At the LDA level, defect chalcopyrite CdAl$_{2}$Se$_{4}$ in I-4, #82 (+1.6% (001) biaxial strain, out-of-plane dimension fixed) shows a strain energy E$_{s}$ of 3.273 meV atom⁻¹ and an avg. in-plane stress (+ = tension) of 1.292 GPa.
According to MACE-MPA-0 (machine-learned potential), Ge1 Ni6 Sc4 Si1 in P-3m1, #164 (-1.6% uniaxial strain parallel to [11-20]) has a strain energy E$_{s}$ of 2.138 meV atom⁻¹ and a uniaxial tensile stress (negative in compression) of -3.078 GPa.
At the MACE-MPA-0 (machine-learned potential) level, Ag3 Au3 O4 in R-3m, #166 (+3.6% strain along the [0001] axis, no transverse cell relaxation) shows a strain energy E$_{s}$ of 3.727 meV atom⁻¹ and a uniaxial tensile stress (negative in compression) of 1.795 GPa.
According to CHGNet 0.3.0 (machine-learned potential), Ni1 O4 V1 in Imma, #74 ((001)-plane biaxial strain: -1.2%) has a strain energy E$_{s}$ of 2.458 meV atom⁻¹ and an avg. in-plane stress (+ = tension) of -3.166 GPa.
At the PET-OMAD-S (machine-learned potential) level, Mo4 V3 in I4/mmm, #139 ((110)-plane biaxial strain: -0.75%) shows a strain energy E$_{s}$ of 1.298 meV atom⁻¹ and an avg. in-plane stress (+ = tension) of -2.022 GPa.
At the r2SCAN level, Al3 B2 Sb5 in I-4m2, #119 ((001)-plane biaxial strain: -1.5%) shows a strain energy E$_{s}$ of 4.215 meV atom⁻¹ and an avg. in-plane stress (+ = tension) of -1.864 GPa.
At the CHGNet 0.3.0 (machine-learned potential) level, O8 U3 in Cmmm, #65 (+2.25% (010) biaxial strain, out-of-plane dimension fixed) shows a strain energy E$_{s}$ of 16.16 meV atom⁻¹ and an avg. in-plane stress (+ = tension) of 7.642 GPa.
At the optPBE-vdW level, CuAuInAlTe4 in I-4 (+1.6% biaxial strain in the (110) plane) shows a strain energy E$_{s}$ of 3.604 meV atom⁻¹ and an avg. in-plane stress (+ = tension) of 1.161 GPa.